ZrS2I2 (space group P-1, #2) by r2SCAN+D3(BJ) => conduction-band effective mass 1.96 m_0
TiTa4Re5 (space group P4/mmm, #123), on the lattice of TiTa4Mn5 by PBEsol => B0 498 GPa
PbBi2ZrO6 (space group R3, #146) by HSE06+BSE => real part of the complex refractive index at 589 nm with excitonic effects 2.687
K2Tl3 (space group I4/mmm) by HISS+SOC => volume per atom 38.1 A^3/atom
Ti2BiSb3 (space group Fmm2, #42), -0.5% biaxial strain in the (001) plane by GAM => volume per atom 21.8 A^3/atom
BaCuMnTe3 (space group P21/m, #11), on the lattice of BaCuMnSe3 by PBEsol => magnetic moment 0.33 Bohr magnetons per atom
RbNbCl6 (space group C2/m, #12) by HSE06 => calculated Eg 3.28 eV
chalcopyrite AgAlSe2 (space group I-42d), +1% uniaxial strain along [001], other dimensions held by HSE03 => calculated lowest direct band-gap energy E_dir 2.094 eV, median optical transition energy 6.238 eV; vs expt.: unstrained AgAlSe2 (chalcopyrite, I-42d): band gap = 2.55 eV
LaGaN2 (space group P3121, #152) by r2SCAN => direction-averaged hole mass mh (harmonic mean) 1.219 m_0
L12 AgCu3 (space group Pm-3m, #221) by EAM (force field) => volume per atom 13.5 A^3/atom
Mn3Pd5 (space group P2/m, #10) by PBEsol => magnetic moment 0.00 Bohr magnetons per atom
VTi2NbO8 (space group Cmm2), on the lattice of VHf2NbO8 by SCAN => DOS near EF (about ±0.4 eV) 0.237 states/eV per atom, spin polarization near the Fermi level 99.67 %, highest spin moment of any atom 1.812 Bohr magnetons
BeMn3Te4 (space group P-4m2, #115) by PBEsol (remark: not the ground state) => DOS near EF (about ±0.2 eV) 0.444 states/eV per atom, spin polarization near the Fermi level -56.86 %, highest spin moment of any atom 4.223 Bohr magnetons
Sc5Co4Pd (space group P4/mmm, #123), -3% biaxial strain in the (001) plane by r2SCAN => relative change in the (001) interplanar spacing 2.478 %
ReNiZn4Cd2 (space group P4/mmm, #123) by MACE-MPA-0 (machine-learned potential) => G_Hill 40.79 GPa, Young's modulus (Voigt–Reuss–Hill average) 109.5 GPa, elastic modulus C11 182.6 GPa, elastic modulus C12 71.47 GPa, elastic modulus C13 104.4 GPa, elastic modulus C33 123.0 GPa
AgCuZnSiSe4 (space group I-4, #82) by r2SCAN+rVV10 => median optical transition energy 4.881 eV